PBEsol predicts that a single Au adatom on Cu(100) under 3% of biaxial compression (remark: the same calculation in r2SCAN+rVV10 missed its lab check on metal adatoms) has an adsorption energy relative to the free atom (negative = bound) of -3.637 eV.

PBEsol gives an isolated N atom adsorbed on the basal plane of single-layer 1T-SnS2 (remark: not checked against measurements; the adatom is metastable, as it's lower once it enters or rearranges the surface) an adsorption energy relative to the free atom (negative = bound) of -2.904 eV.

rev-vdW-DF2 predicts that an isolated Ga atom adsorbed on the basal plane of single-layer 1T-PtSe2 (remark: the same calculation in r2SCAN+rVV10 missed its lab check on metal adatoms) has an adsorption energy relative to the free atom (negative = bound) of -1.865 eV.

r2SCAN+rVV10 gives a single Co adatom on two layers of pseudomorphic Rh on Ir(111) (remark: this method missed its lab check on metal adatoms; the program warned about an electronic state; the slab's magnetism may be an artefact; the added element's arrangement is assumed) an adsorption energy relative to the free atom (negative = bound) of -3.973 eV.

RPBE gives a single Ti adatom on bare TaC(100) (remark: the same calculation in r2SCAN+rVV10 missed its lab check on metal adatoms; functionals disagree on its spin) an adsorption energy relative to the free atom (negative = bound) of -3.324 eV.

RPBE predicts that a single tantalum atom on the (0001) face of rhenium (remark: the same calculation in r2SCAN+rVV10 missed its lab check on metal adatoms) has an adsorption energy relative to the free atom (negative = bound) of -6.493 eV.

HSE06+D3(BJ)//r2SCAN+rVV10 gives a single Nb adatom on 1L-MoSe2 (remark: the same calculation in r2SCAN+rVV10 missed its lab check on metal adatoms) an adsorption energy relative to the free atom (negative = bound) of -2.434 eV.

PBEsol predicts that an isolated Ni adatom on strained W(110) (in-plane ε_xx = ε_yy = −3%) (remark: the same calculation in r2SCAN+rVV10 missed its lab check on metal adatoms) has an adsorption energy relative to the free atom (negative = bound) of -5.403 eV.

r2SCAN+rVV10 predicts that a single zirconium atom on the (111) face of rhodium (remark: this method missed its lab check on metal adatoms; the slab's magnetism may be an artefact) has an adsorption energy relative to the free atom (negative = bound) of -7.479 eV.

rev-vdW-DF2 gives H₁ on bare wurtzite ZnO(10-10) (remark: not checked against measurements) an adsorption energy relative to the free atom (negative = bound) of -2.607 eV.

PBEsol gives a single F adatom on Pt(111) (remark: not checked against measurements) an adsorption energy relative to the free atom (negative = bound) of -3.217 eV.

PBEsol gives a single vanadium atom on the (110) face of molybdenum (remark: the same calculation in r2SCAN+rVV10 missed its lab check on metal adatoms; functionals disagree on its spin) an adsorption energy relative to the free atom (negative = bound) of -5.085 eV.